First-principles data

* Ir3SiO8 (space group Immm): DFT-r2SCAN near-Fermi-level density of states (DOS, window half-width ≈ 0.4 eV) 0.389 states/eV per atom
* tetragonal Cu$_{2}$LaSn$_{12}$Sr (space group I4/mmm, #139): AM05 near-Fermi-level density of states (DOS, window half-width ≈ 0.4 eV) 0.487 states/eV per atom